Simulation summary

[HSE06-D3(BJ)//r2SCAN+rVV10] HfO2(-111) (monoclinic, fluorinated surface, 18.3 F/nm²), reaction Hf* + 4 F* + 2 HCl(g) → Hf vacancy + HfF2Cl2(g) + 2 HF(g) at a top Hf atom (originally bonded to already come out onto the surface, 6.3 Å from its site, and has 6 F), rebuilt surface geometry, in-plane cell area 1.31 nm² (remark: r2SCAN+rVV10 missed its lab check on which materials etch; the surface has many rebuilt forms, and lower ones may exist; the surface is metastable, as it has a lower form): overall reaction energy per removed atom = 2.89 eV
[rev-vdW-DF2//r2SCAN+rVV10] SnF4(001), reaction Sn* + 4 F* + 3 HCl(g) → Sn vacancy + SnFCl3(g) + 3 HF(g) at a top Sn atom (originally bonded to 6 F), 1.65 nm² cell (remark: r2SCAN+rVV10 missed its lab check on which materials etch): overall reaction energy per removed atom = 2.13 eV